First-principles data

| Formula | Space group | Case | Theory | Result | expt. |
|---|---|---|---|---|---|
| cubic CaNbO3 | - | - | TASK | density of states within about 0.4 eV of the Fermi energy 0.232 states/eV per atom | - |
| Co2CuPtNi2Si6 | Pm | superlattice, 1/1 stacking | BLYP | density of states within about 0.4 eV of the Fermi energy 0.451 states/eV per atom | - |
| silver indium selenide (AgInSe2) | R3m | - | mTASK | density of states within about 0.4 eV of the Fermi energy 0.120 states/eV per atom | - |
| LaNiSnN | P4/nmm | - | DFT-PBEsol | density of states within about 0.4 eV of the Fermi energy 0.411 states/eV per atom; highest Gamma-point phonon wavenumber of the calculated cell 525.2 cm-1 | - |
| Nb2Fe | I4/mmm | - | DFT-HSE06 | computed band gap 0.00 eV | - |
| LaYRh2In4 | Amm2 | superlattice, 1/1 stacking | PET-OMat-S (machine-learned potential) | compression modulus 81 GPa | - |
| niobium disulfide (NbS2) | R-3m | - | mTASK | density of states within about 0.4 eV of the Fermi energy 0.485 states/eV per atom | - |
| TaNb2In | P2/c | superlattice, 2/2 stacking | DFT-PBEsol | volume per atom 19.1 A^3/atom | - |
| Ni4In3Sn3 | P2/m | superlattice, 1/1 stacking | HISS | volume per atom 17.4 A^3/atom | - |
| InAl2GaP2Sb2 | P1 | - | DFT-r2SCAN | volume per atom 25.7 A^3/atom | - |
| CaRu2Ni3 | P6/mmm | - | DFT-PBEsol | magnetic moment 0.25 μB per atom | - |
| Nd2InTl | P4/mmm | - | DFT (LDA) | magnetic moment 1.86 μB per atom | - |
| BaEuZn4Si3Ge | Cm | superlattice, 2/2 stacking | DFT-HSE06 | volume per atom 20.0 A^3/atom | - |
| NiPtGe4 | P2/m | superlattice, 1/1 stacking | r2SCAN+rVV10 | formation enthalpy -0.20 eV per atom | - |
| Co2PdNi3 | P3m1 | - | EAM (force field) | G_VRH 64.01 GPa; E_Hill 170.6 GPa; single-crystal elastic constant C11 276.9 GPa; single-crystal elastic constant C12 126.6 GPa; single-crystal elastic constant C13 107.1 GPa; single-crystal elastic constant C33 294.6 GPa | - |
| A-type lutetium oxide | P-3m1 | - | MVS | computed band gap 4.83 eV | Lu2O3 (cubic, Ia-3): band gap 5.8 eV |